DFT results

Task: estimate the HSE06 hybrid DFT result for the (001) tetragonal Y5Bi4S surface (space group I4/m) (9.2 Å film).
Answer: work function φ 3.42 eV